Calculated properties

We ran DD-RSH-CAM with spin-orbit coupling on cubic GeAsH [P2_13] and found that its offset of the lowest direct gap above the band gap calculated with DD-RSH-CAM is 0.40 eV.
When triclinic RbK2As7 [P-1] is calculated with DD-RSH-CAM with spin-orbit coupling, the offset of the lowest direct gap above the band gap calculated with DD-RSH-CAM is 0.00 eV.